Calculated properties

- anatase-type tin(IV) oxide: r2SCAN meta-GGA E_form -1.81 eV/atom; vs expt.: SnO2 (cassiterite, P42/mnm): formation enthalpy -580.8 kJ/mol (298 K)
- strontium magnesium hydride (SrMgH4) (P4/mmm): MACE-MPA-0 (machine-learned potential) E_form -0.32 eV/atom
- silicon(IV) oxide (P6322): SevenNet-0 (machine-learned potential) E_form -2.84 eV/atom; vs expt.: SiO2 (α quartz, P3121): formation enthalpy -911 kJ/mol (298.15 K)
- Pt-Co-Al compound PtCoAl4 (P4/mmm): DFT-LDA E_form -0.55 eV/atom
- barium titanium zirconium oxide (Ba3Ti2ZrO9) (Cmmm): DFT (PBEsol) E_form -3.24 eV/atom
- vacancy-ordered double perovskite cesium titanium(IV) chloride: DFT (PBE) E_form -1.89 eV/atom; vs expt.: formation enthalpy -2.069 eV/atom
- Pt8PI (P-4): PET-OMat-S (machine-learned potential) (remark: doubtful: it relaxed to a cell whose proportions differ from the given one's by over 8%) E_form 0.09 eV/atom
- Pt-Cu-Al compound PtCu3Al8 (C2): optB88-vdW (remark: doubtful: it includes the strain energy of another functional's geometry) E_form -0.34 eV/atom
- MgGeZnO3 (P3m1): MACE-MPA-0 (machine-learned potential) E_form -1.69 eV/atom
- strontium lead zirconium oxide (SrPb2Zr3O9) (Amm2): revPBE (remark: doubtful: it includes the strain energy of another functional's geometry) E_form -2.60 eV/atom
- hafnium tantalum silicide (HfTa3Si4) (Pmm2): SCAN (remark: doubtful: it includes the strain energy of another functional's geometry) E_form -0.25 eV/atom
- NiIn2 (Fm-3m): AM05 E_form -0.02 eV/atom
- Ti3Pt3GeSi2 (P-62m): MACE-MPA-0 (machine-learned potential) E_form -0.89 eV/atom
- Tl8TeS3Se4 (P3m1): PBE+D3(BJ) E_form -0.12 eV/atom
- NaLi3H4 (Pmmm): DFT (PBE) E_form -0.32 eV/atom
- rubidium platinum chromium fluoride (RbPtCrF7) (Cmcm): PBE+U E_form -2.34 eV/atom
- Ti4AlSiC2 (Pm): DFT (PBE) E_form -0.65 eV/atom
- Ga2AlSbAs2 (Cm): MS2 (remark: doubtful: it includes the strain energy of another functional's geometry) E_form -0.33 eV/atom
- SnSi3C2Ge2 (P3m1): PET-OMat-S (machine-learned potential) E_form 0.16 eV/atom
- Hf-Zr-Ni-Al compound HfZrNi2Al2 (P-62m): revTPSS (remark: doubtful: it includes the strain energy of another functional's geometry) E_form -0.65 eV/atom
- PbCaFeBiO6 (F-43m): vdW-DF-cx (remark: doubtful: it includes the strain energy of another functional's geometry) E_form -1.63 eV/atom
- tin nitride (Sn2N) (I41/amd): PBE+D3(BJ) E_form 0.42 eV/atom
- Ta2NbPN2 (Pm): r2SCAN meta-GGA (remark: doubtful: it includes the strain energy of another functional's geometry) E_form -0.98 eV/atom
- cobalt zinc arsenide (Co2ZnAs) (Fm-3m): DFT (PBEsol) E_form -0.08 eV/atom